Within r²SCAN, PdNiCo2Fe2 (space group No. 156) (superlattice with 1/1 periodicity) is found to have a magnetization M of 1.73 μ_B/atom.
PtNi6CuFe2Y2 (space group No. 187) (superlattice with 1/1 periodicity) was studied in r²SCAN, where its magnetization M equals 0.68 μ_B/atom.
A 2D sheet of cobalt dibromide (CoBr2) (parallel-stacked bilayer, Br on top of Br) was studied in vdW-DF2, where its magnetization M equals 1.00 μ_B/atom.
VSnSe4 (space group P-3m1) was studied in r2SCAN+rVV10, where its magnetization M equals 0.18 μ_B/atom.
PdCuNi2Co2 (space group No. 156) (superlattice with 1/1 periodicity) was studied in PBE, where its magnetization M equals 0.83 μ_B/atom.
MgVAsP (space group P-6m2) (2 + 2 superlattice) was studied in PBEsol, where its magnetization M equals 0.15 μ_B/atom.
FeMnNi2 (space group No. 187) (superlattice with 1/1 periodicity) was studied in PW91, where its magnetization M equals 0.72 μ_B/atom.
IrAgCo6 (space group No. 164) (superlattice with 2/2 periodicity) was studied in PBE, where its magnetization M equals 1.34 μ_B/atom.
A 2D sheet of manganese disulphide (MnS2) (two monolayers in the same orientation, sulfur above manganese) was studied in r²SCAN, where its magnetization M equals 1.00 μ_B/atom.
CoNiY (space group No. 74) was studied in RPBE, where its magnetization M equals 0.29 μ_B/atom.
Within PBE+D2, CoAg (space group P-6m2) is found to have a magnetization M of 0.87 μ_B/atom.
Within PBE, ZnAgMn6N2 (space group No. 123) is found to have a magnetization M of 1.05 μ_B/atom.